Calculated properties

With r2SCAN+rVV10, we obtain for the (001) face of AlKTe2 (C2/c) (against: water) an ionisation energy I at the semilocal level of 4.99 eV and an electron affinity (semilocal DFT) of 2.50 eV. With r2SCAN+D3, we obtain for the (101) surface of Ga2SiTe (I-42d) an ionisation energy I at the semilocal level of 4.73 eV and an electron affinity (semilocal DFT) of 3.65 eV. Calculations on the (11-20) surface of ZnGa9As9S (R3m) with r2SCAN+rVV10 yield an ionisation energy I at the semilocal level of 4.95 eV and an electron affinity (semilocal DFT) of 4.10 eV. With r2SCAN+rVV10, we obtain for the (100) face of BiInSe (Pnma) an ionisation energy I at the semilocal level of 5.83 eV and an electron affinity (semilocal DFT) of 4.99 eV. With r²SCAN, we obtain for the (110) surface of HfSi2O6 (C2/c) (remark: about 1.2 eV more on a face of like energy) an ionisation energy I at the semilocal level of 7.48 eV and an electron affinity (semilocal DFT) of 1.26 eV. With r2SCAN+rVV10, we obtain for the (10-10) surface of CsTbS2 (P63/mmc) (against: GaAs) (remark: 4f levels left out) an ionisation energy I at the semilocal level of 4.32 eV and an electron affinity (semilocal DFT) of 1.84 eV. With r2SCAN+rVV10, we obtain for the (110) face of BeTe4Zn3 (P-43m) an ionisation energy I at the semilocal level of 5.40 eV and an electron affinity (semilocal DFT) of 3.12 eV. With r2SCAN+rVV10, we obtain for the (001) face of Dy2O14STe4 (P-1) (remark: 4f levels left out) an ionisation energy I at the semilocal level of 7.68 eV and an electron affinity (semilocal DFT) of 3.68 eV.